TaW3CN3 (space group P3m1) was studied in PET-MAD-S 1.6 (machine-learned potential), where its shear modulus (VRH average) equals 143.0 GPa, its Young's modulus (Voigt–Reuss–Hill average) equals 371.2 GPa, its C11 equals 491.3 GPa, its C12 equals 181.1 GPa, its C13 equals 195.8 GPa and its C33 equals 660.4 GPa. Within optB88-vdW, Cr3Ga2Nb3 (space group Pmm2, orthorhombic) is found to have an electronic DOS in a window of about ±0.2 eV centered on the Fermi energy of 0.928 states/eV per atom, a spin polarisation in the vicinity of the Fermi level of -4.55 % and a maximum site-projected spin moment of 0.327 μB. Cl6Cs2LaTl (space group Fm-3m, cubic) was studied in DFT-PBE, where its V/N equals 41 Å³/atom. Within DFT-PBE, HfN3Zr2 (space group P-3m1, trigonal) (+1% biaxial strain in the (0001) plane) is found to have an electronic DOS in a window of about ±0.4 eV centered on the Fermi energy of 0.333 states/eV per atom, a strain energy per atom of 2.932 meV per atom and a mean in-plane stress (negative in compression) of 4.175 GPa. CdF3Li (space group Pm-3m, cubic) was studied in DFT (r2SCAN), where its me* equals 0.53 m₀. Within DFT (r2SCAN), Cr2N5Nb3 (space group C2/m, monoclinic) is found to have an electronic DOS in a window of about ±0.2 eV centered on the Fermi energy of 0.379 states/eV per atom, a spin polarisation in the vicinity of the Fermi level of 13.65 % and a maximum site-projected spin moment of 2.407 μB. Within WC, SnMgO2 (space group P4mm) is found to have a calculated electronic band gap of 1.5 eV. Within PET-OMat-S (machine-learned potential), FLaO (space group R-3m, rhombohedral) (on the lattice of YOF) is found to have a lowest zone-centre optic mode frequency (negative when imaginary) of 108.7 cm⁻¹. zincite (OZn) (+5.4% shear strain between [1-100] and [0001]) was studied in revPBE, where its calculated electronic band gap equals 0.8 eV. Measurements on unstrained OZn (hexagonal, P63mc) find a band gap of 3.3 eV. Within DFT (r2SCAN), Cl2LaP2Ta (space group R-3m, rhombohedral) (at 4 GPa) is found to have a V/N of 22 Å³/atom. AlSnTe2 (space group P4/mmm, tetragonal) (on the lattice of InSnTe2) was studied in DFT-PBEsol, where its electronic DOS in a window of about ±0.2 eV centered on the Fermi energy equals 0.434 states/eV per atom and its Fermi velocity averaged over the Fermi surface equals 5.715 10⁵ m/s. NiO3Zn2 (space group P-3m1, trigonal) was studied in DFT-PBE, where its maximum site-projected spin moment equals 1.532 μB.